Computed values

compound & space group & system & functional & result & measured \\
\hline
dolomite-type SrMgC$_2$O$_6$ & - & - & DFT-r2SCAN & density 3.36 g cm⁻³; ΔE vs. competing phases 10 meV per atom; E$_{coh}$ per atom 5.91 eV atom⁻¹ & - \\
Cr$_2$Ni$_2$Se$_5$ & C2/m, No. 12 & - & r²SCAN+rVV10 & density 6.34 g cm⁻³; ΔE vs. competing phases 9 meV per atom; E$_{coh}$ per atom 4.04 eV atom⁻¹ & - \\
CaPt3P2F2 & Pc & - & DFT-r2SCAN & density 9.61 g cm⁻³; ΔE vs. competing phases 351 meV per atom; E$_{coh}$ per atom 5.04 eV atom⁻¹; DOS at the Fermi level 0.36 per eV per atom & - \\
Co4Pt & I4/m & - & DFT-r2SCAN & density 12.05 g cm⁻³; ΔE vs. competing phases 58 meV per atom; E$_{coh}$ per atom 4.95 eV atom⁻¹; DOS at the Fermi level 0.92 per eV per atom & - \\
ThCu$_2$O$_4$ & I4$_1$/a, No. 88 & - & r²SCAN+U & density 8.42 g cm⁻³; ΔE vs. competing phases 71 meV per atom & - \\
MnCrTiC & P4/nmm, No. 129 & - & DFT-r2SCAN & density 5.75 g cm⁻³; ΔE vs. competing phases 37 meV per atom; E$_{coh}$ per atom 5.21 eV atom⁻¹; DOS at the Fermi level 0.37 per eV per atom & - \\
Mn$_2$Ti & I4/mmm, No. 139 & - & DFT-r2SCAN & density 5.98 g cm⁻³; ΔE vs. competing phases 51 meV per atom; E$_{coh}$ per atom 3.80 eV atom⁻¹; DOS at the Fermi level 0.91 per eV per atom & - \\
Ru2AgP3 & P21/m & no spin & r²SCAN+rVV10 & density 7.54 g cm⁻³; E$_{coh}$ per atom 5.02 eV atom⁻¹; DOS at the Fermi level 0.233 per eV per atom & - \\
Mn$_2$Ca$_2$N$_3$H & Cmcm, No. 63 & - & DFT-r2SCAN & density 4.01 g cm⁻³; ΔE vs. competing phases 72 meV per atom; E$_{coh}$ per atom 4.20 eV atom⁻¹ & - \\
ScRbCl$_3$ & P6$_3$/mmc, No. 194 & - & HSEsol & density 2.97 g cm⁻³ & - \\
YMnO$_5$B & Pnna, No. 52 & - & r²SCAN+U & density 4.52 g cm⁻³; ΔE vs. competing phases 41 meV per atom & - \\
Mn$_3$ScP$_3$ & Cm, No. 8 & - & r²SCAN+rVV10 & density 4.78 g cm⁻³; ΔE vs. competing phases 46 meV per atom; E$_{coh}$ per atom 4.47 eV atom⁻¹; DOS at the Fermi level 0.34 per eV per atom & - \\
Al$_8$CuPdFe$_6$ & P4/mmm, No. 123 & - & DFT-r2SCAN & density 5.92 g cm⁻³; ΔE vs. competing phases 25 meV per atom; DOS at the Fermi level 0.32 per eV per atom & - \\
Ti3P-type Nb$_3$Si & - & - & DFT-r2SCAN & density 7.49 g cm⁻³; ΔE vs. competing phases 11 meV per atom; E$_{coh}$ per atom 6.47 eV atom⁻¹; DOS at the Fermi level 0.60 per eV per atom & density 7.52 g/cm³ (Ti3P type, from lattice parameters) \\
ZnSiO$_2$ & P$\bar{6}$m2, No. 187 & - & DFT-r2SCAN & density 3.06 g cm⁻³; ΔE vs. competing phases 117 meV per atom; E$_{coh}$ per atom 5.10 eV atom⁻¹; DOS at the Fermi level 0.08 per eV per atom & - \\
Ru$_2$TiO$_7$ & P4$_2$/mnm, No. 136 & - & r²SCAN+rVV10 & density 5.52 g cm⁻³; ΔE vs. competing phases 41 meV per atom; E$_{coh}$ per atom 5.55 eV atom⁻¹ & - \\
FeAu4 & C2/m & - & DFT-r2SCAN & density 16.70 g cm⁻³; E$_{coh}$ per atom 3.60 eV atom⁻¹; DOS at the Fermi level 0.466 per eV per atom & - \\
MnLiF$_4$ & P2$_1$/c, No. 14 & - & r²SCAN+U & density 3.50 g cm⁻³; ΔE vs. competing phases -17 meV per atom & - \\
GaMn$_6$Ge & P$\bar{6}$m2, No. 187 & - & DFT-r2SCAN & density 7.09 g cm⁻³; ΔE vs. competing phases 31 meV per atom; E$_{coh}$ per atom 3.39 eV atom⁻¹; DOS at the Fermi level 0.63 per eV per atom & - \\
Rb7Mn2I11 & R3 & - & r²SCAN+U+rVV10 & density 3.78 g cm⁻³; ΔE vs. competing phases 33 meV per atom & - \\
Sn$_3$Ba$_3$N$_4$ & I4mm, No. 107 & - & DFT-r2SCAN & density 5.36 g cm⁻³; ΔE vs. competing phases 174 meV per atom; E$_{coh}$ per atom 3.95 eV atom⁻¹; DOS at the Fermi level 0.44 per eV per atom & - \\
BiInO3 & C2/c & - & DFT-r2SCAN & density 8.43 g cm⁻³; ΔE vs. competing phases 30 meV per atom; E$_{coh}$ per atom 4.18 eV atom⁻¹ & - \\
CuMn & P4/mmm, No. 123 & - & DFT-r2SCAN & density 7.60 g cm⁻³; ΔE vs. competing phases 29 meV per atom; E$_{coh}$ per atom 3.62 eV atom⁻¹; DOS at the Fermi level 0.36 per eV per atom & - \\
Sn$_3$GaSb & C2/m, No. 12 & - & r²SCAN+rVV10 & density 5.63 g cm⁻³; ΔE vs. competing phases 40 meV per atom; E$_{coh}$ per atom 3.29 eV atom⁻¹; DOS at the Fermi level 0.01 per eV per atom & - \\
BiNi3O6 & R-3m & - & r²SCAN+U+rVV10 & density 8.02 g cm⁻³; ΔE vs. competing phases 258 meV per atom & - \\
Zr$_2$GaScNaN$_5$ & R3m, No. 160 & - & DFT-r2SCAN & density 5.25 g cm⁻³; ΔE vs. competing phases 25 meV per atom; E$_{coh}$ per atom 5.83 eV atom⁻¹ & - \\
Cd3TeO5 & P21 & - & r²SCAN+rVV10 & density 7.31 g cm⁻³; E$_{coh}$ per atom 3.51 eV atom⁻¹ & - \\
Al$_2$ZnSrS$_5$ & P2$_1$, No. 4 & - & DFT-r2SCAN & density 2.98 g cm⁻³; ΔE vs. competing phases 57 meV per atom; E$_{coh}$ per atom 4.29 eV atom⁻¹ & - \\
MnF2 & Pbcn & - & r²SCAN+U+rVV10 & density 4.04 g cm⁻³ & density 3.99 g/cm³ (orthorhombic high-pressure phase (II), X-ray density, X-ray diffraction) \\
In$_2$Ge$_3$N$_4$ & R$\bar{3}$m, No. 166 & - & DFT-r2SCAN & density 6.32 g cm⁻³; ΔE vs. competing phases 251 meV per atom; E$_{coh}$ per atom 3.83 eV atom⁻¹; DOS at the Fermi level 0.13 per eV per atom & - \\
ZrC$_2$O$_6$ & Fdd2, No. 43 & - & r²SCAN+rVV10 & density 3.39 g cm⁻³; ΔE vs. competing phases 3 meV per atom; E$_{coh}$ per atom 6.46 eV atom⁻¹ & - \\
IrLu$_2$O$_5$ & C2/m, No. 12 & - & DFT-r2SCAN & density 10.16 g cm⁻³; E$_{coh}$ per atom 6.46 eV atom⁻¹; DOS at the Fermi level 0.066 per eV per atom & - \\